| compound | symmetry | case | theory | result |
|---|---|---|---|---|
| Ge3Si5 | R3m | -1.6% uniaxial strain parallel to [0001] | PBEsol | lowest optical phonon at the zone centre (negative if imaginary) 57.23 cm⁻¹ |
| PdMoZr2 | P4/mmm | - | HISS | lowest optical phonon at the zone centre (negative if imaginary) 52.77 cm⁻¹ |
| HgCdMg2Se4 | Pm | - | SevenNet-0 (machine-learned potential) | lowest optical phonon at the zone centre (negative if imaginary) 26.61 cm⁻¹ |
| Zn2STe | R3m | sheared by +3.6% between the [0001] and [1-100] axes | Stillinger-Weber (force field) | lowest optical phonon at the zone centre (negative if imaginary) 46.21 cm⁻¹ |
| Al2Mg2Te4Se | P-3m1 | -0.5% uniaxial strain parallel to [1-100] | r2SCAN+D3(BJ) | lowest optical phonon at the zone centre (negative if imaginary) 28.51 cm⁻¹ |
| CdGePAs | I212121 | - | r2SCAN | lowest optical phonon at the zone centre (negative if imaginary) 54.30 cm⁻¹; mean lattice thermal conductivity at 300 K 8.884 W/(m K); mean lattice thermal conductivity at 300 K with a single isotope of each element 9.067 W/(m K) |
| SnLa2BaO6 | R3 | - | PBEsol | lowest optical phonon at the zone centre (negative if imaginary) 82.48 cm⁻¹; mean electronic relative permittivity 4.409; long-wavelength refractive index (mean over directions) 2.100; birefringence (extraordinary less ordinary index) -0.074 |
| rhombohedral In2ZnS4 | - | +1% (0001) biaxial strain | PET-OMAD-S+D3(BJ) (machine-learned potential) | lowest optical phonon at the zone centre (negative if imaginary) 32.29 cm⁻¹ |
| SnSr2O4 | Cmce | -1% (100) biaxial strain | HSE06 | lowest optical phonon at the zone centre (negative if imaginary) 17.46 cm⁻¹ |
| Pt3SSe2Te3 | P3m1 | uniaxial [1-100] strain of +3%, laterally clamped | rVV10 | lowest optical phonon at the zone centre (negative if imaginary) 22.07 cm⁻¹ |
| Mg2CaP2O8 | P-3 | - | r2SCAN | lowest optical phonon at the zone centre (negative if imaginary) 90.23 cm⁻¹; mean electronic relative permittivity 2.403; long-wavelength refractive index (mean over directions) 1.550; birefringence (extraordinary less ordinary index) 0.001 |
| LaLi2KP2 | P-3m1 | - | PBEsol | lowest optical phonon at the zone centre (negative if imaginary) 85.44 cm⁻¹; mean electronic relative permittivity 8.793; long-wavelength refractive index (mean over directions) 2.965 |